DFT results

1. Zr5Si2As2 in Cmce: r²SCAN density 6.40 g/cm³, energy above competing phases -31 meV/atom, cohesive energy 5.97 eV/atom, states at Fermi level 0.31 per eV per atom